With DFT-r2SCAN, we obtain for W in place of Ga near the interface of amorphous SiO₂ atop amorphous InGaZnO₄ in model 2 (2.5 Å into the amorphous InGaZnO4 from interface 1) (remark: one site in one model; one charge is only metastable; the glass itself may hold the carrier; includes a wider rearrangement of the stack; the same calculation in HSE06 missed its lab check) an Et − Ev (+3/+2), a-InGaZnO₄ of 2.20 eV.